Q: What does r²SCAN ΔSCF on r²SCAN+rVV10 geometries give for an O atom (in C8H8O2Ru; bonded to C, and to W of the surface; one of 2 alike) of reacted tricarbonyl(1,3-cyclohexadiene)ruthenium (split into C8H8O2Ru (on W) and CO (on W)) on bare W(110) (coverage 0.88 per nm²) (remark: not checked against measurements; other products may be lower)?
A: The core-level O 1s binding-energy shift (relative to O bonded to C in gaseous Ru(chd)(CO)3, after adding the adsorbate-free surface's work function) is -3.57 eV, the initial-state part of the O 1s shift (relative to O bonded to C in gaseous Ru(chd)(CO)3, after adding the adsorbate-free surface's work function) is -0.44 eV and the final-state (screening) part of the O 1s shift (relative to O bonded to C in gaseous Ru(chd)(CO)3, after adding the adsorbate-free surface's work function) is -3.13 eV.